Relaxed structures from a DFT study of the etch step (*Ge)2(*SiCl)GeCl → the surface without it + GeCl2(g) (GeCl2 leaving, with its neighbour's Cl) on Si0.5Ge0.5(100)-(2×1), with one Cl on each dimer atom

They can include metastable forms and reference structures, such as a clean host or a free molecule. Learned potentials proposed many of the starting structures, and made any amorphous part.

A slab (Cl6Ge27H16Si28), relaxed in r2SCAN+rVV10 with the first 32 atoms held:
77
Lattice="11.0667 0 0 0 11.0667 0 0 0 27.5" pbc="T T F"
H 3.596 0.844 6.008
H 9.13 0.837 6.005
H 4.705 1.918 6.013
H 10.255 1.961 6.027
H 0.814 3.578 6.035
H 6.37 3.603 6.013
H 1.926 4.693 6.019
H 7.489 4.716 6.039
H 9.122 6.337 6.039
H 3.593 6.367 6
H 4.722 7.495 6.027
H 10.248 7.492 6.04
H 0.82 9.111 6.042
H 6.348 9.117 6.04
H 1.931 10.231 6.012
H 7.464 10.232 6.009
Ge 2.767 0 6.954
Ge 8.3 0 6.954
Si 0 2.767 6.954
Ge 5.533 2.767 6.954
Ge 2.767 5.533 6.954
Si 8.3 5.533 6.954
Si 0 8.3 6.954
Si 5.533 8.3 6.954
Si 1.383 1.383 8.337
Ge 6.917 1.383 8.337
Si 4.15 4.15 8.337
Ge 9.683 4.15 8.337
Si 1.383 6.917 8.337
Si 6.917 6.917 8.337
Ge 4.15 9.683 8.337
Ge 9.683 9.683 8.337
Si 2.696 2.822 9.666
Si 0.084 5.498 9.689
Ge 5.533 5.541 9.704
Ge 2.747 8.279 9.742
Si 8.255 8.321 9.689
Si 5.551 11.033 9.726
Ge 0.003 0.043 9.765
Ge 8.331 2.73 9.768
Ge 4.053 1.354 10.945
Ge 9.723 6.93 10.921
Si 6.943 4.168 11.018
Si 1.397 9.699 11.073
Si 9.711 1.405 11.22
Si 1.365 4.121 11.174
Ge 4.156 6.907 11.208
Ge 6.903 9.662 11.224
Ge 5.454 2.818 12.29
Si 8.379 5.526 12.252
Ge 11.047 8.325 12.382
Si 2.764 11.041 12.394
Si 11.035 2.783 12.606
Ge 2.783 5.473 12.647
Ge 8.32 0.073 12.675
Si 5.543 8.215 12.671
Si 1.364 1.26 13.815
Si 7.014 6.62 13.764
Ge 6.79 1.635 13.929
Ge 9.511 4.219 13.933
Ge 1.317 6.969 13.93
Si 9.701 9.594 13.915
Si 4.148 9.765 13.859
Ge 4.301 4.093 14.092
Si 6.843 4.173 14.395
Si 5.016 0.506 15.1
Ge 3.203 2.146 15.087
Si 10.555 6.007 15.115
Ge 8.767 7.671 15.059
Ge 2.261 8.902 15.107
Si 0.433 10.567 15.085
Cl 11.008 0.055 16.999
Cl 11.007 5.485 17.048
Cl 5.562 11.06 17.009
Cl 2.672 2.645 17.131
Cl 8.1 8.18 17.058
Cl 2.751 8.422 17.16

A slab (Cl6Ge27H16Si28), relaxed in r2SCAN+rVV10 with the first 32 atoms held:
77
Lattice="11.0667 0 0 0 11.0667 0 0 0 27.5" pbc="T T F"
H 3.596 0.844 6.008
H 9.13 0.837 6.005
H 4.705 1.918 6.013
H 10.255 1.961 6.027
H 0.814 3.578 6.035
H 6.37 3.603 6.013
H 1.926 4.693 6.019
H 7.489 4.716 6.039
H 9.122 6.337 6.039
H 3.593 6.367 6
H 4.722 7.495 6.027
H 10.248 7.492 6.04
H 0.82 9.111 6.042
H 6.348 9.117 6.04
H 1.931 10.231 6.012
H 7.464 10.232 6.009
Ge 2.767 0 6.954
Ge 8.3 0 6.954
Si 0 2.767 6.954
Ge 5.533 2.767 6.954
Ge 2.767 5.533 6.954
Si 8.3 5.533 6.954
Si 0 8.3 6.954
Si 5.533 8.3 6.954
Si 1.383 1.383 8.337
Ge 6.917 1.383 8.337
Si 4.15 4.15 8.337
Ge 9.683 4.15 8.337
Si 1.383 6.917 8.337
Si 6.917 6.917 8.337
Ge 4.15 9.683 8.337
Ge 9.683 9.683 8.337
Ge 0.022 0.023 9.746
Si 2.73 2.804 9.682
Si 0.038 5.51 9.704
Ge 5.514 5.555 9.699
Ge 2.748 8.285 9.728
Si 8.262 8.293 9.696
Si 5.549 11.062 9.718
Ge 8.339 2.733 9.78
Ge 4.139 1.406 11.026
Si 6.919 4.187 11.006
Ge 9.646 6.869 11.023
Si 1.344 4.114 11.124
Si 1.412 9.69 11.076
Si 9.744 1.365 11.189
Ge 4.141 6.94 11.202
Ge 6.909 9.681 11.156
Ge 5.607 2.831 12.404
Si 8.233 5.476 12.4
Ge 11.056 8.298 12.379
Si 2.791 11.057 12.387
Ge 8.369 0.001 12.616
Si 0.013 2.734 12.57
Ge 2.711 5.488 12.567
Si 5.533 8.325 12.606
Si 1.459 1.295 13.834
Si 6.866 6.805 13.839
Ge 7.127 1.679 13.933
Ge 9.389 3.946 13.881
Ge 1.225 6.876 13.932
Si 9.775 9.601 13.91
Si 4.184 9.834 13.856
Ge 4.261 4.225 13.963
Ge 8.748 7.719 15.036
Si 5.186 0.609 15.104
Ge 3.331 2.244 15.063
Si 10.379 5.861 15.133
Ge 2.281 8.846 15.087
Si 0.508 10.583 15.081
Si 6.197 4.961 15.169
Cl 0.021 0.032 17.008
Cl 5.553 0.035 17.037
Cl 2.784 2.715 17.11
Cl 10.886 5.478 17.081
Cl 8.158 8.216 17.068
Cl 2.812 8.359 17.131

A slab (Cl6Ge27H16Si28), relaxed in r2SCAN+rVV10 with the first 32 atoms held:
77
Lattice="11.0667 0 0 0 11.0667 0 0 0 27.5" pbc="T T F"
H 3.596 0.844 6.008
H 9.13 0.837 6.005
H 4.705 1.918 6.013
H 10.255 1.961 6.027
H 0.814 3.578 6.035
H 6.37 3.603 6.013
H 1.926 4.693 6.019
H 7.489 4.716 6.039
H 9.122 6.337 6.039
H 3.593 6.367 6
H 4.722 7.495 6.027
H 10.248 7.492 6.04
H 0.82 9.111 6.042
H 6.348 9.117 6.04
H 1.931 10.231 6.012
H 7.464 10.232 6.009
Ge 2.767 0 6.954
Ge 8.3 0 6.954
Si 0 2.767 6.954
Ge 5.533 2.767 6.954
Ge 2.767 5.533 6.954
Si 8.3 5.533 6.954
Si 0 8.3 6.954
Si 5.533 8.3 6.954
Si 1.383 1.383 8.337
Ge 6.917 1.383 8.337
Si 4.15 4.15 8.337
Ge 9.683 4.15 8.337
Si 1.383 6.917 8.337
Si 6.917 6.917 8.337
Ge 4.15 9.683 8.337
Ge 9.683 9.683 8.337
Ge 0.006 0.039 9.747
Si 2.739 2.807 9.677
Si 0.042 5.515 9.714
Ge 5.522 5.545 9.716
Ge 2.728 8.306 9.722
Si 8.256 8.289 9.689
Si 5.545 11.053 9.726
Ge 8.352 2.722 9.761
Ge 4.137 1.409 11.029
Si 6.953 4.144 11
Ge 9.635 6.881 11.026
Si 1.386 4.131 11.125
Si 1.387 9.715 11.077
Si 9.732 1.38 11.202
Ge 4.118 6.955 11.18
Ge 6.898 9.642 11.161
Si 2.767 0.015 12.389
Ge 5.589 2.852 12.406
Si 8.205 5.489 12.397
Ge 11.033 8.321 12.382
Si 0.049 2.763 12.537
Ge 2.746 5.517 12.603
Si 5.495 8.29 12.63
Ge 8.34 11.041 12.586
Si 1.488 1.375 13.835
Si 6.689 6.606 13.833
Ge 6.974 1.471 13.949
Ge 9.591 4.099 13.866
Ge 4.522 4.436 13.945
Ge 1.262 6.957 13.938
Si 9.7 9.575 13.905
Si 4.102 9.802 13.862
Si 5.082 0.525 15.072
Ge 3.433 2.381 15.081
Si 7.661 3.435 15.139
Si 10.465 5.97 15.091
Ge 8.624 7.627 15.063
Ge 2.223 8.903 15.099
Si 0.453 10.639 15.072
Cl 5.536 0.015 17.011
Cl 11.006 0.111 16.987
Cl 10.908 5.464 17.033
Cl 2.804 2.702 17.131
Cl 8.199 8.203 17.108
Cl 2.73 8.439 17.152
